We ran PBEsol on Cl_i in PtSi [Pnma, No. 62] (after kicking one platinum atom out of its site) (remark: not checked against measurements; the crystal distorts easily, so it may depend on the cell; may depend on the cell's size) and found that its E_f − E_f,min for Cl sites, Pt-rich limit bounded by zero native defect formation energy is 2.87 eV, its E_f − E_f,min for Cl sites, Si-rich limit bounded by zero native defect formation energy is 2.56 eV and its defect formation energy relative to the lowest-energy Cl site, with chemical potentials halfway between their extremes is 2.39 eV.